First-principles data

r2SCAN+U run on F₇Mn₆O₅ (Amm2) finished: occupation n_3d per Mn atom = 4.9, occupied Mn 3d band center relative to the Fermi level = -4.13 eV, occupation n_2p per O atom = 5.1, occupied O 2p band center relative to the Fermi level = -3.82 eV, occupation n_2p per F atom = 5.7, occupied F 2p band center relative to the Fermi level = -5.80 eV
r²SCAN run on MgSn₂Zn (P4/mmm) finished: occupation n_3d per Zn atom = 10, occupied Zn 3d band center relative to the Fermi level = -7.59 eV, occupation n_5s per Sn atom = 1.7, occupied Sn 5s band center relative to the Fermi level = -7.09 eV, occupation n_5p per Sn atom = 3.1, occupied Sn 5p band center relative to the Fermi level = -3.33 eV
r2SCAN+rVV10 run on C₁₃H₁₇BrClNO₂ (P2₁) finished: occupation n_2p per C atom = 2.8, occupied C 2p band centre relative to the VBM = -4.64 eV, occupation n_1s per H atom = 0.7, occupied H 1s band centre relative to the VBM = -4.87 eV, occupation n_2p per O atom = 4.4, occupied O 2p band centre relative to the VBM = -3.37 eV
r²SCAN run on CrMn₂NZn (P4/mmm) finished: occupation n_2p per N atom = 4.3, occupied N 2p band center relative to the Fermi level = -6.25 eV
r²SCAN run on Cu₄FeZn₅ (P4/mmm) finished: occupation n_3d per Fe atom = 6.9, occupied Fe 3d band center relative to the Fermi level = -2.74 eV, occupation n_3d per Cu atom = 9.8, occupied Cu 3d band center relative to the Fermi level = -3.41 eV, occupation n_3d per Zn atom = 10, occupied Zn 3d band center relative to the Fermi level = -7.75 eV
r²SCAN run on Ba4CaMg3 (Pmmm) finished: occupation n_5p per Ba atom = 6.0, occupied Ba 5p band center relative to the Fermi level = -14.30 eV
r2SCAN+rVV10 run on C₂H₂AgClN₂S₂ (P2₁2₁2₁) finished: occupation n_1s per H atom = 0.6, occupied H 1s band centre relative to the VBM = -8.32 eV, occupation n_3p per S atom = 4.0, occupied S 3p band centre relative to the VBM = -3.59 eV, occupation n_3p per Cl atom = 5.7, occupied Cl 3p band centre relative to the VBM = -2.13 eV
r²SCAN run on Ca₄S₅Y (I4/mmm) finished: occupation n_4d per Y atom = 2.1, occupation n_3p per S atom = 5.3, occupied S 3p band center relative to the Fermi level = -4.60 eV
r²SCAN run on Cu₂GeMnSe₄ (Pmn2₁) finished: occupation n_3d per Cu atom = 9.8, occupied Cu 3d band centre relative to the VBM = -1.89 eV, occupation n_3d per Mn atom = 5.3, occupied Mn 3d band centre relative to the VBM = -3.41 eV, occupation n_4s per Ge atom = 1.4, occupied Ge 4s band centre relative to the VBM = -10.12 eV
r2SCAN+rVV10 run on Al₂Br₈KTl (R3̄) finished: occupation n_3p per K atom = 6.0, occupied K 3p band centre relative to the VBM = -11.89 eV, occupation n_6s per Tl atom = 2.0, occupied Tl 6s band centre relative to the VBM = -3.16 eV, occupation n_6p per Tl atom = 0.6, occupation n_3p per Al atom = 1.6
r²SCAN run on C₂GeNb₄ (Cmcm) finished: occupation n_2p per C atom = 3.2, occupied C 2p band center relative to the Fermi level = -4.51 eV
r²SCAN run on BBr₃Cl₂Sc₄ (C2/m) finished: occupation n_3p per Cl atom = 5.4, occupied Cl 3p band center relative to the Fermi level = -6.06 eV